DFT results

When perovskite LaLuO3 ((111) film at +2% biaxial strain, space group P21/c, pseudocubic axes a ≤ b ≤ c) is calculated with PBEsol on r2SCAN+rVV10 geometries (remark: not checked against measurements), the mean Born effective charge of O along a is -2.71 e, the mean Born effective charge of O along b is -2.71 e and the mean Born effective charge of O along c is -2.52 e.